Computed values

Within r2SCAN meta-GGA, CuPaS3 [Cmcm, #63] is found to have an electron occupation of the 3d subshell per copper atom of 9.6, an occupied Cu 3d band center relative to the valence band maximum of -2.79 eV, an electron occupation of the 6d subshell per protactinium atom of 2.7, an electron occupation of the 5f subshell per protactinium atom of 1.6, an occupied Pa 5f band center relative to the valence band maximum of -2.36 eV and an electron occupation of the 3p subshell per sulfur atom of 4.5.